Calculated properties

At the rMS-RPBEl level, Mg3GeSe4 [No. 121] shows a direction-averaged hole mass m_h (harmonic mean) of 0.822 m0.

At the TASK level, Y2S2Se [Immm] shows a direction-averaged hole mass m_h (harmonic mean) of 0.785 m0.

At the MS1 level, Cu2HOCl [No. 99] (remark: doubtful) shows a direction-averaged hole mass m_h (harmonic mean) of 3.306 m0.

According to TASK, Cu2CdSiSe3Te [No. 8] has a direction-averaged hole mass m_h (harmonic mean) of 0.456 m0.

At the MS2 level, LiScRhAs [No. 216] shows a direction-averaged hole mass m_h (harmonic mean) of 0.290 m0.

According to v2-sregTM, InSbS3 [No. 12] has a direction-averaged hole mass m_h (harmonic mean) of 0.806 m0.

According to DFT-r2SCAN, Ga4Al2As5P [No. 8] has a direction-averaged hole mass m_h (harmonic mean) of 0.232 m0, an ω_max(Γ) of the simulation cell of 378.4 cm^-1 and a mixing energy relative to Ga2AlP3 and Ga2AlAs3 in the Cmc21 structure of 6.667 meV per atom.

At the DFT-PBEsol level, BaCu2HfS4 [No. 23] shows a direction-averaged hole mass m_h (harmonic mean) of 0.517 m0.

According to DFT (LDA), Li2TeSeO6F2 [No. 8] (remark: doubtful) has a direction-averaged hole mass m_h (harmonic mean) of 5.834 m0.

At the DFT-PBEsol level, Sn2HfSiO8 [No. 35] shows a direction-averaged hole mass m_h (harmonic mean) of 1.681 m0, a shear modulus (VRH average) of 109.9 GPa, a Young's modulus E in the Hill approximation of 282.6 GPa, a ν_VRH of 0.285 and a longitudinal sound speed in the polycrystalline material of 7.160 km/s.

According to r²SCAN+D3(BJ)-ATM, KIrTe2 [No. 164] has a direction-averaged hole mass m_h (harmonic mean) of 1.230 m0.

At the DFT-PBEsol level, Cd4MgSe2Te3 [R3m] (remark: doubtful: the gap is so narrow that the bands may be inverted) shows a direction-averaged hole mass m_h (harmonic mean) of 0.159 m0.

According to MS-PBEl, Cs4OI2 [No. 139] (remark: doubtful) has a direction-averaged hole mass m_h (harmonic mean) of 1.276 m0.

At the DFT-r2SCAN level, Sr3CdIn6O12Te [R3m] (remark: doubtful) shows a direction-averaged hole mass m_h (harmonic mean) of 8.143 m0.

According to WC, Ca2SbH [P4/nmm] has a direction-averaged hole mass m_h (harmonic mean) of 0.416 m0.

According to optB88-vdW, ordered ZnSnSb0.5P1.5 [No. 5] (remark: doubtful: the gap is so narrow that the bands may be inverted) has a direction-averaged hole mass m_h (harmonic mean) of 0.064 m0.